Simulation summary

unsupported 6-cation-layer (001) slab cleaved from ferroelectric o-HfO₂ (Pca21), polar axis c, with 2 × (OH⁻ added on the positive face and H⁺ added on the negative face) per 26 Å² cell, faces named by its polarization as cut by r²SCAN+rVV10 (remark: not checked against measurements; the film left that phase as it relaxed, and what it became depends on the search) -> ECoN in cation layer 1 (numbered from the positive face of the polarization) 6.1, ECoN in cation layer 2 (numbered from the positive face of the polarization) 6.7, ECoN in cation layer 3 (numbered from the positive face of the polarization) 6.8, ECoN in cation layer 4 (numbered from the positive face of the polarization) 6.8, ECoN in cation layer 5 (numbered from the positive face of the polarization) 6.7, ECoN in cation layer 6 (numbered from the positive face of the polarization) 6.1
free-standing (1̄01) slab of monoclinic (P21/c) Hf₀.₅Zr₀.₅O₂ with 8 cation layers, Hf planes alternating with Zr planes, no capping or adsorbates by r²SCAN+rVV10 (remark: not checked against measurements) -> ECN of cation layer 1 from each surface, averaged over the two sides 4.8, ECN of cation layer 2 from each surface, averaged over the two sides 6.8, ECN of cation layer 3 from each surface, averaged over the two sides 6.9, ECN of cation layer 4 from each surface, averaged over the two sides 6.8
unsupported 4-cation-layer (001) slab cleaved from ferroelectric o-ZrO₂ (Pca21), polar c axis, 2 H₂O adsorbed on each surface per 27 Å² cell, surfaces labeled by the as-cut polarization by r²SCAN+rVV10 (remark: not checked against measurements; the film left that phase as it relaxed, and what it became depends on the search) -> ECoN in cation layer 1 (numbered from the positive face of the polarization) 6.7, ECoN in cation layer 2 (numbered from the positive face of the polarization) 6.7, ECoN in cation layer 3 (numbered from the positive face of the polarization) 6.6, ECoN in cation layer 4 (numbered from the positive face of the polarization) 6.7